crystal	symmetry	case	method	remark	result
otherwise H-covered Si(001)-2×1	-	reaction SiHCl3(g) → SiHCl2* + Cl* (dissociative adsorption; SiHCl2 goes to the C atom and Cl to the Si atom) at the two atoms of one dimer (bare Si and bare C), 2.36 nm² cell	r2SCAN+rVV10	-	length of the new Si-C bond in the product 1.86 Å; length of the new Cl-Si bond in the product 2.10 Å
the gas-phase dissociation SeMe(CF3) → SeMe + CF3	-	-	PBE0-D3(BJ)//ωB97X-D3(BJ)	not checked against measurements	bond dissociation energy at 0 K 2.65 eV
the aqueous cleavage of the Si-N bond of Si(NH2)F2-N(SiH3)2 (a cluster model of silicon nitride) by OH⁻	-	3 further explicit waters, etchant at 1 mol/L, associative path	ωB97M-V/SMD//B3LYP-D4	this method missed its lab check; in ωB97M-V/SMD it lies below a neighboring minimum, so is no barrier from that side	Gibbs energy of the fourth transition state relative to the separated reactants (H transfer, 25 °C) -5.4 kJ/mol
Hf$_{0.5}$Zr$_{0.5}$O$_2$ (polar orthorhombic, Pca2_1) co-doped with Y on 6.25% and Sc on 6.25% of cation sites, with charge-compensating vacancies on 3.12% of the O sublattice	-	fully relaxed, single Hf$_{14}$Zr$_{14}$Y$_2$Sc$_2$O$_{62}$ SQS	hybrid DFT (HSE06)	not checked against measurements; the polar phase is strongly distorted	calculated band gap (counting any defect levels) 5.4 eV
amorphous SiO2 with 4.1 Si-CH3 per nm²	-	recoil ejection of CH3 from the surface, 4.993 eV of recoil energy imparted along the outward normal to the entire CH$_3$ moiety, attached via 1 C–Si bond with its C lying 0.82 Å beneath the topmost atom, 1.45 nm² simulation cell, 0 K, single run	r2SCAN molecular dynamics	a learned potential made the glass	force pulling the CH3 back (at 6.85 fs) 3.40 eV/Å; force pulling the CH3 back (at 14.71 fs) 3.07 eV/Å; force pulling the CH3 back (at 26.71 fs) 1.45 eV/Å; force pulling the CH3 back (at 43.21 fs) 0.55 eV/Å
gaseous Al(N(CH3)2)2Cl	-	-	PBE0-D3(BJ)	-	dipole moment 2.15 D; HOMO energy -6.22 eV; calculated HOMO-LUMO gap 5.77 eV; zero-point energy 437.9 kJ/mol; standard entropy at 298 K 441 J/(mol K)
cubic gallium phosphide	-	molybdenum dopant on a gallium site, charge state +1, 2 unpaired electrons, free-carrier scattering neglected	r2SCAN + T-matrix and Boltzmann transport	this method missed its lab check on dopants that give free carriers; the defect's scattering is probably a little low; leaves out scattering by the defect's spin or reorientation	lattice thermal conductivity at 300 K (1e17 defects/cm³) 104 W/(m K); lattice thermal conductivity at 300 K (1e18 defects/cm³) 103 W/(m K); lattice thermal conductivity at 300 K (1e19 defects/cm³) 96.4 W/(m K); lattice thermal conductivity at 300 K (1e20 defects/cm³) 64.7 W/(m K); lattice thermal conductivity at 300 K (1e21 defects/cm³) 27.1 W/(m K)
Ti	P63/mmc	I2 stacking fault on (0001), under 3% compressive strain along the plane's normal, counting the work against that constant stress	DFT (r2SCAN)	rough	expansion normal to the fault 0.09 Å
near-interfacial V_O in model 2 of an amorphous SiO$_2$/InGaZnO$_4$ bilayer, both layers amorphous	-	site in the amorphous InGaZnO$_4$ film, 2.3 Å off interface 1, bonds to 1 gallium, 1 indium and 1 zinc	hybrid DFT (HSE06)	one site in one model; this method missed its lab check	isotropic In-115 hyperfine coupling of the atom with the most spin (charge state +1) 2966.9 MHz
the aqueous cleavage of the Y-O bond of Y(OH)2(H2O)-OY(OH)2(H2O) (a cluster model of Y2O3) by F⁻	-	3 further explicit waters, etchant at 1 mol/L, a path on which the metal first binds the new group	ωB97M-V/SMD//B3LYP-D4	this method missed its lab check; the metal has fewer neighbors than in many solids, so may react far more easily than its film; the metal may hold too few waters; ωB97M-V's barriers on metals are below measured ones; forms with a further bridge, which can be much lower, were left out	Gibbs energy barrier at 25 °C (largest rise from the reactants or any minimum reached first) 69.5 kJ/mol; log10 of the Eyring rate per bond in s⁻¹ (25 °C, 1 mol/L of etchant) 0.6
TS3 for Si–O cleavage by NH$_3$ in the SiO$_2$ cluster model SiF$_3$-OSi(OH)$_3$ in aqueous solution	-	3 further explicit waters, etchant at 1 mol/L, associative path; at this point: 2 H transfers	B3LYP-D4/C-PCM	-	Si-O distance (bond to the leaving group) 1.729 Å; magnitude of the imaginary frequency 482 cm-1
reaction Hf(N(CH3)2)2(NH2)* → Hf(N(CH3)2)2* + NH2* on Hf/N-terminated HfN(100)	-	-	harmonic transition-state theory on optB88-vdW//rev-vdW-DF2	the same calculation in rev-vdW-DF2 missed its lab check on barriers; the program warned about an electronic state	log10 of the forward rate constant in s⁻¹ (200 °C) 5.5; log10 of the forward rate constant in s⁻¹ (300 °C) 6.9; log10 of the forward rate constant in s⁻¹ (400 °C) 7.9; log10 of the backward rate constant in s⁻¹ (300 °C, per site at unit coverages) 8.9